Q: What does DFT-HSE06 give for the (001) surface of KMnAs [P4/nmm, tetragonal] (K termination above As, from the bulk band edges) (remark: The ionisation energy lies outside the usual range, so it may be wrong)?
A: The E_vac − E_VBM is 1.80 eV.

Q: What does r²SCAN+rVV10 with HSE06 band edges give for a Li-for-Zn substitution in Mg₂HgZnSe₄ [I4̄2m, tetragonal] (remark: further charges may be stable)?
A: The (-/+) transition level above the valence band is 0.41 eV and the (-/+) transition level below the conduction band is 1.72 eV.

Q: What does DFT-HSE06 give for a Cl-for-S substitution in cubic ZnS (remark: the host may rearrange around Cl_S(-1); at or just beyond a band edge in HSE06)?
A: The (-/+) transition level above the valence band is 3.39 eV and the (-/+) transition level below the conduction band is -0.02 eV.

Task: estimate the DFT-r2SCAN result for the (01-12) surface of Co2Sn3Te3 [R-3] (ending in 2 Sn over 2 Te, from the bulk band edges).
Answer: electron affinity χ 4.05 eV